First-principles data

Lu3Al [P63/mmc], (10-10) surface; DFT-r2SCAN; surface energy γ 1.18 J m⁻²
K2Zn6O7 [P42/mnm, tetragonal]; DFT-HSE06; theoretical smallest valence-to-conduction band separation at the same k-point 2.54 eV
TiFeCoAl [F-43m]; Boltzmann equation in r²SCAN; κL,max/κL,min at 300 K (r2SCAN, BTE) 1.00; lattice thermal conductivity along the least conductive direction at 300 K (BTE, r2SCAN) 71.99 W/m·K; mean phonon Γ/ω (r2SCAN, 300 K) 0.2 %; r2SCAN BTE lattice thermal conductivity at 300 K, averaged over x, y and z 71.99 W/m·K
Sr4Cu2O7 [Cmmm]; r²SCAN+U; mass density 4.56 g/cm³; formation energy with respect to competing phases 118 meV/atom
ordered ScIn0.5Al0.5 [Fm-3m, cubic]; DFT-r2SCAN; net transport spin polarization along the majority-spin direction 0.00 %; ħω_p (minimum over directions) 3.24 eV; maximum directional plasma frequency ωp,max 3.24 eV; ρλ product 22.7 10⁻¹⁶ Ω m²; ρλ along the best axis 22.7 10⁻¹⁶ Ω m²; resistivity–mean free path product along the least favorable axis 22.7 10⁻¹⁶ Ω m²
ZnGeO3 ilmenite; G0W0@r²SCAN (with r²SCAN's spin-orbit coupling added); theoretical offset of the smallest direct gap above the band gap in G0W0 with SOC 0.22 eV
stannite Cu2HgGeTe4, temperature: 300, mass of: Hg, mass: 112.4; Boltzmann equation in r²SCAN+rVV10, with Hg's mass set to 112.4 (remark: without scattering by electrons); b-axis lattice thermal conductivity at 300 K (BTE, r2SCAN) with the atomic mass of one element changed 3.75 W/m·K; r²SCAN Boltzmann transport lattice thermal conductivity κ_lat along c at 300 K with an artificial mass for one element 2.94 W/m·K
SrGaO(BO3) [Ccc2, orthorhombic]; DFT-r2SCAN; theoretical band gap Eg 4.50 eV
TiNiIr2 [Cmmm, orthorhombic], spin-orbit: if heavy; the bands' velocities (r²SCAN, with PBEsol's spin-orbit correction); ħω_p (r2SCAN, incl. any SOC correction) 3.63 eV
naquite (FeSi), temperature: 300; Boltzmann equation in PET-OMat, on a structure that the potential relaxed and DFT didn't (remark: without scattering by electrons or spins); direction-averaged lattice thermal conductivity at 300 K from the phonon BTE with a machine-learning interatomic potential 17.34 W/m·K; largest principal value of the lattice thermal conductivity tensor at 300 K (machine learning interatomic potential, phonon BTE) 17.34 W/m·K; LTC in the most thermally resistive direction at 300 K from the phonon Boltzmann equation with MLIP force constants 17.34 W/m·K; lattice thermal conductivity anisotropy ratio κ_max/κ_min at 300 K (BTE, machine-learned potential) 1.00; isotopically pure mean κL at 300 K (MLIP, BTE) 17.61 W/m·K; a-axis lattice thermal conductivity at 300 K (BTE, machine-learned potential) 17.34 W/m·K; vs expt.: thermal conductivity 10.1 W/(m K) (293 K), thermal conductivity 10 W/(m K) (298 K)
AgCuAl2Te4 [I-4]; a fit to the RPA's screening (on r²SCAN's bands); screening wavenumber 1.17 Å⁻¹
CuMgInTe3 [Cm, monoclinic]; DFT-HSE06; theoretical band gap Eg 1.38 eV
ordered Ge0.5Si0.5O2 [I-4, tetragonal]; Boltzmann equation in the hybrid HSE06; HSE06 BTE fraction of phonon thermal conductivity arising from intermode tunneling at 300 K 2.07 %; anisotropy factor κ_lat(max)/κ_lat(min) at T = 300 K from the BTE with the HSE06 hybrid functional 1.39; lattice contribution to the thermal conductivity at 300 K, minimized over direction (Boltzmann equation, HSE06 hybrid functional) 8.42 W/m·K; mean relative phonon linewidth at 300 K (BTE, HSE06) 1.98 %; average lattice thermal conductivity at 300 K (HSE06) 10.6 W/m·K
RaGeO3 [R-3m, rhombohedral]; DFT-r2SCAN; bulk modulus B 122 GPa
AgCuZnSnTe4 [I-4, tetragonal]; Boltzmann equation in the hybrid HSE06 (remark: k-mesh untested); anisotropy factor κ_lat(max)/κ_lat(min) at T = 300 K from the BTE with the HSE06 hybrid functional 1.28; lattice contribution to the thermal conductivity at 300 K, minimized over direction (Boltzmann equation, HSE06 hybrid functional) 2.91 W/m·K; average lattice thermal conductivity at 300 K (HSE06) 3.45 W/m·K
Na3B7O12 [P-1, triclinic]; DFT-HSE06; theoretical smallest valence-to-conduction band separation at the same k-point 6.80 eV
CuSbS [Pnma, orthorhombic]; Boltzmann equation in r²SCAN (remark: without scattering by electrons); maximum-to-minimum directional phonon thermal conductivity ratio at 300 K from the r²SCAN functional 1.86; lowest directional κL at 300 K (r2SCAN) 3.29 W/m·K; r2SCAN BTE lattice thermal conductivity at 300 K, averaged over x, y and z 4.33 W/m·K
Na3BiMg2O6 [C2/m, monoclinic]; r²SCAN+rVV10; bulk modulus B 103 GPa
beta-NaVO3; DFT-r2SCAN; κL along the highest-κ direction at 300 K (r2SCAN, BTE) 3.93 W/m·K
Th3Ru2Al4 [P-62m, hexagonal], spin-orbit: if heavy; the Boltzmann equation for a metal (r²SCAN, scaled by Ziman's formula, with PBEsol's spin-orbit correction); phonon contribution to the resistivity at 77 K from Ziman's formula with the r2SCAN functional and any spin-orbit coupling (SOC) correction 13.66 μΩ-cm
Th2N2Te [I4/mmm, tetragonal]; DFT-HSE06; theoretical smallest valence-to-conduction band separation at the same k-point 2.38 eV
Ce4N3F [Cmmm, orthorhombic]; DFT-r2SCAN; bulk modulus B 101 GPa
Na2HgSnS4 [I-4]; DFT-HSE06; E_f -0.77 eV/atom
Nb4NiGe(201) [P4/mcc, tetragonal], spin-unpolarized; DFT-r2SCAN; work function φ 3.96 eV